DFT results

When an atomically thin sheet of In2 S2 Se1 is calculated with LAK, the IP is 7.08 eV.
We ran DFT-r2SCAN on Ir1 Sn4(100) surface (P4/nbm, no. 125) (thickness t = 12.7 Å) and found that its γ_surf is 0.95 J/m^2.